MACE-MPA-0+D3(BJ) (machine-learned potential) run on monoclinic AgInSTe (space group Cc, #9) finished: volume = 28.5 Å³ per atom
GGA-PBEsol run on Li7O2I3 (space group I4/mmm) finished: volume = 16.2 Å³ per atom
vdW-DF run on cubic MgZrIrAl (space group F-43m, #216) finished: calculated band gap = 0.84 eV
vdW-DF-C09 run on trigonal AsSeCl (space group P3m1, #156), +3% biaxial strain parallel to (0001) finished: calculated band gap = 0.86 eV
evGW0@r²SCAN run on BaCu2HfS4 (space group I222), +1.2% uniaxial strain along [100] finished: calculated band gap = 2.27 eV
GGA-PBEsol run on tetragonal SnPtO4 (space group I4_1md, #109) finished: formation energy = -1.13 eV per atom
rev-vdW-DF2 run on rhombohedral SnS2 (space group R-3m, #166), +1.6% biaxial strain parallel to (0001) finished: energy relative to the unstrained cell = 4.695 meV/atom, mean in-plane stress, positive in tension = 1.970 GPa
PET-OMat-S (machine-learned potential) run on cubic Ti6GaSb (space group Pm-3, #200) (remark: without LO-TO splitting) finished: highest zone-center phonon = 300 cm⁻¹